{"compound": "triclinic NbSe2IBr", "space_group": "P-1", "system": "point defect Te_I, sublattice concentration 1/6", "method": "GGA-PBEsol", "total magnetic moment per cell [μB]": 0.998, "maximum site-projected spin moment [μB]": 0.535}
{"compound": "trigonal ordered Ga0.25Al0.75As0.25Sb0.75", "space_group": "P3m1", "system": "point defect V_Sb⁰ (site 3 of 3), cell size N_atoms = 32", "method": "optB86b-vdW", "remark": "doubtful", "total magnetic moment per cell [μB]": 0.334, "maximum site-projected spin moment [μB]": 0.020}
{"compound": "Cu2SnBr6", "system": "point defect Cu_Sn⁰ in a sheet, cell size N_atoms = 36", "method": "HISS", "total magnetic moment per cell [μB]": 3, "maximum site-projected spin moment [μB]": 0.574}
{"compound": "trigonal Na3MoCl6", "space_group": "P-31c", "system": "point defect V_Cl⁰, cell size N_atoms = 40", "method": "BEEF-vdW", "total magnetic moment per cell [μB]": 13, "maximum site-projected spin moment [μB]": 3.098}
{"compound": "trigonal Ba3NbFe2O9", "space_group": "P-3m1", "system": "point defect La_Ba (site 2 of 2), 11.1% La-doped", "method": "HSE06", "total magnetic moment per cell [μB]": 28, "maximum site-projected spin moment [μB]": 4.112}
{"compound": "θ-Al2O3", "space_group": "C2/m", "system": "point defect Ag_Al (6-fold site), sublattice concentration 1/12", "method": "GGA-PBEsol", "total magnetic moment per cell [μB]": 2, "maximum site-projected spin moment [μB]": 0.744}
{"compound": "monoclinic ordered CuBS0.5Se1.5", "space_group": "C2", "system": "point defect As_S, sublattice concentration 1/4", "method": "LDA", "remark": "doubtful: the moment doesn't fit the electron count, so bands are partly filled on this k-mesh", "total magnetic moment per cell [μB]": 0.712, "maximum site-projected spin moment [μB]": 0.226}
{"compound": "gahnite (ZnAl2O4)", "system": "point defect Cd_Al, sublattice concentration 1/16", "method": "TASK", "total magnetic moment per cell [μB]": 0.995, "maximum site-projected spin moment [μB]": 0.111}
{"compound": "HfSiO4", "space_group": "I41/amd", "system": "Mg substituting for Si, 1 in 6", "method": "GGA-PBEsol", "total magnetic moment per cell [μB]": 1.999, "maximum site-projected spin moment [μB]": 0.251}
{"compound": "monoclinic Mg12CSe11", "space_group": "Cc", "system": "middle dopant pair", "method": "GGA-PBEsol", "total magnetic moment per cell [μB]": 4, "maximum site-projected spin moment [μB]": 1.111}
{"compound": "B3 BeS", "system": "point defect Sb_Be, sublattice concentration 1/16", "method": "PBEsol+D3", "remark": "doubtful: the moment doesn't fit the electron count, so bands are partly filled on this k-mesh", "total magnetic moment per cell [μB]": 0.778, "maximum site-projected spin moment [μB]": 0.131}
{"compound": "rhombohedral ZnMn2SnO6", "space_group": "R3", "system": "point defect V_Mn⁰ (site 1 of 2), cell size N_atoms = 40", "method": "r2SCAN+rVV10", "total magnetic moment per cell [μB]": 25, "maximum site-projected spin moment [μB]": 3.910}
{"compound": "chalcopyrite CuBSe2", "system": "point defect Cl_Se, sublattice concentration 1/16", "method": "r2SCAN+rVV10", "remark": "doubtful", "total magnetic moment per cell [μB]": 0.333, "maximum site-projected spin moment [μB]": 0.061}
{"compound": "chalcopyrite CdGeP2", "system": "substitutional vanadium impurity at the cadmium site, 10% V-doped", "method": "r2SCAN+D3(BJ)-ATM", "total magnetic moment per cell [μB]": 3, "maximum site-projected spin moment [μB]": 2.238}
{"compound": "K5AuO2Te", "space_group": "P4/mmm, #123", "system": "neutral antisite tellurium on the gold sublattice, 36-atom host supercell", "method": "GGA-PBEsol", "total magnetic moment per cell [μB]": 0.999, "maximum site-projected spin moment [μB]": 0.203}
{"compound": "alpha-NaVO3", "system": "point defect F_O (2-fold site), sublattice concentration 1/24", "method": "r²SCAN", "total magnetic moment per cell [μB]": 1, "maximum site-projected spin moment [μB]": 0.692}
{"compound": "C15 TiCo2", "space_group": "Fd-3m", "system": "Fe substituting for Co, 1 in 16", "method": "r²SCAN", "remark": "doubtful", "total magnetic moment per cell [μB]": 15.08}
{"compound": "cubic BaTe", "space_group": "Pm-3m", "system": "point defect As_Te, sublattice concentration 1/16", "method": "TASK", "total magnetic moment per cell [μB]": 0.939, "maximum site-projected spin moment [μB]": 0.250}
{"compound": "SiBiTe3", "system": "point defect Si_Bi⁰ in a sheet, cell size N_atoms = 30", "method": "r²SCAN", "remark": "doubtful", "total magnetic moment per cell [μB]": 0.500, "maximum site-projected spin moment [μB]": 0.099}
{"compound": "monoclinic ordered Ga0.75Al0.25Sb", "space_group": "Pm", "system": "point defect Ni_Al, sublattice concentration 1/4", "method": "GGA-PBEsol", "remark": "doubtful", "total magnetic moment per cell [μB]": 0.000, "maximum site-projected spin moment [μB]": 0.000}
{"compound": "α-SrTa2O6", "system": "point defect K_Sr, sublattice concentration 1/4", "method": "GGA-PBEsol", "total magnetic moment per cell [μB]": 1, "maximum site-projected spin moment [μB]": 0.130}
{"compound": "rhombohedral ordered ZnS0.25Se0.25Te0.5", "space_group": "R3m", "system": "point defect Sb_Zn (next to 3 S and 1 Te), sublattice concentration 1/16", "method": "GGA-PBEsol", "remark": "doubtful: the moment doesn't fit the electron count, so bands are partly filled on this k-mesh", "total magnetic moment per cell [μB]": 0.704, "maximum site-projected spin moment [μB]": 0.210}
{"compound": "monoclinic CsGaSe2", "space_group": "C2", "system": "point defect V_Cs⁰, cell size N_atoms = 32", "method": "SCAN+rVV10", "total magnetic moment per cell [μB]": 1.003, "maximum site-projected spin moment [μB]": 0.091}
{"compound": "M-YTaO4", "space_group": "C2/c", "system": "La substituting for Ta, 1 in 8", "method": "GGA-PBEsol", "total magnetic moment per cell [μB]": 2}
{"compound": "KAsS3", "space_group": "P21", "system": "neutral As vacancy, 30-atom cell", "method": "LDA", "total magnetic moment per cell [μB]": 0.998, "maximum site-projected spin moment [μB]": 0.208}
{"compound": "triclinic CrZnSF5", "space_group": "P1", "system": "point defect O_i⁰, cell size N_atoms = 32", "method": "r2SCAN+rVV10", "total magnetic moment per cell [μB]": 12, "maximum site-projected spin moment [μB]": 2.541}
{"compound": "monoclinic TiVCl6", "space_group": "C2/m", "system": "point defect Co_V, sublattice concentration 1/4", "method": "r2SCAN+rVV10", "total magnetic moment per cell [μB]": 0.000, "maximum site-projected spin moment [μB]": 2.588}
{"compound": "YVO4", "space_group": "I41/amd", "system": "Re substituting for Y, 1 in 8", "method": "rev-vdW-DF2+U", "total magnetic moment per cell [μB]": 3.998, "maximum site-projected spin moment [μB]": 2.205}
{"compound": "tetragonal MnTe", "space_group": "I-4m2", "system": "point defect Bi_Te, sublattice concentration 1/16", "method": "GGA-PBEsol", "remark": "doubtful", "total magnetic moment per cell [μB]": 0.230, "maximum site-projected spin moment [μB]": 4.109}
{"compound": "chalcopyrite ZnSiAs2", "space_group": "I-42d", "system": "point defect Ni_Zn, sublattice concentration 1/8", "method": "LDA", "remark": "doubtful: the moment doesn't fit the electron count, so bands are partly filled on this k-mesh", "total magnetic moment per cell [μB]": 1.18, "maximum site-projected spin moment [μB]": 0.492}
{"compound": "orthorhombic CuGeO3", "system": "point defect Al_Cu, sublattice concentration 1/8", "method": "rVV10", "remark": "not the ground state", "total magnetic moment per cell [μB]": 6, "maximum site-projected spin moment [μB]": 0.603}
{"compound": "Zn3V2O8", "space_group": "Cmce", "system": "Br substituting for O (4-fold site), 1 in 16", "method": "GGA-PBEsol", "total magnetic moment per cell [μB]": 1, "maximum site-projected spin moment [μB]": 0.665}